DFT results

TlYTe2 in P63/mmc | r2SCAN+rVV10 | density: 6.63 g/cm³ | energy above competing phases: 7 meV/atom | cohesive energy: 4.15 eV/atom; vs experiment: TlYTe2 (monoclinic): density 6.7 g/cm³ (X-ray density)